Computed values

We ran DFT-r2SCAN on rhombohedral KHf2(AsO4)3 in R-3c, #167 and found that its hydrostatic bulk modulus is 110 GPa.